| Compound | Case | Method | Remark | ΔEB(Ga 1s, initial state) with respect to the pristine-film Ga average [eV] | Initial-state ΔBE(Ga 1s) vs. the same atom without the defect [eV] |
|---|---|---|---|---|---|
| amorphous InGaZnO4 (cooled at 3 K/ps) | Ga atom (neighbours O at 1.81, 1.83 and 1.89 Å; H at 1.67 Å; nearest metal Zn at 3.01 Å; 1.67 Å from the defect) at an O vacancy holding two H (charge +2; as one H on metal and a hydroxyl; the missing O was bonded to 2 In and 1 Ga; nearest metals Ga at 1.9 Å, In at 2.0 Å, In at 2.3 Å, Ga at 3.3 Å and Zn at 3.6 Å) | r2SCAN | not checked against measurements; a learned potential made the glass; without the cell's charged background, about 0.2 eV higher per unit of positive charge; with the core hole its sign may differ | 0.39 | 0.43 |